First-principles data

At the HISS level, S on O's site near the interface of amorphous HfO2 on monolayer WS2 (3.0 Å into the amorphous HfO2 from interface 1, at a site bonded to 3 Hf) (remark: one site in one model; a metastable level in HSE06; includes a wider rearrangement of the stack; not converged with the cell's size; the same calculation in HSE06 missed its lab check) shows a transition level above valence band of monolayer WS2 (+4/+3) of 1.95 eV and a transition level above valence band of monolayer WS2 (+3/+2) of 0.17 eV.